When HfCl4 adsorbed on a full inhibitor layer of dichlorodimethylsilane (bound by SiMe2Cl2 + H* → SiC2H6Cl* + HCl; 2.8 per nm²) on OH-terminated amorphous SiO2 (4.1 OH nm⁻²) (surface cell area 1.45 nm²) is calculated with transition-state theory on optB88-vdW//r2SCAN+rVV10 (remark: not checked against measurements; one patch of a glass that a learned potential made; the slab has a lower form; with estimated vibrations), the log10 of the rate constant for non-dissociative desorption in s⁻¹ at 150 °C is 10.4, the log10 of the rate constant for non-dissociative desorption in s⁻¹ at 250 °C is 11.8 and the log10 of the rate constant for non-dissociative desorption in s⁻¹ at 350 °C is 12.7.

When (cyclopentadienyl)tris(dimethylamido)hafnium adsorbed on a full inhibitor layer of butylphosphonic acid (bound by BuPO3H2 → PC4H10O3* + ½ H2; 5.7 per nm²) on bare Ru(0001) (1.57 nm² cell) is calculated with transition-state theory on rev-vdW-DF2//r2SCAN+rVV10 (remark: not checked against measurements; the reference layer relaxed to a lower form; with estimated vibrations), the log10 of the rate constant for non-dissociative desorption in s⁻¹ at 150 °C is 12.4.